DFT (r2SCAN) gives trigonal ordered Sn₀.₅Ge₀.₅S₂ [P-3m1] (remark: doubtful: it includes the strain energy of another functional's geometry) a ΔH_f of -0.34 eV/atom.
PET-MAD-S 1.6 (machine-learned potential) predicts that orthorhombic GeAs₂S₄ [Pnma] has a ΔH_f of -0.17 eV/atom.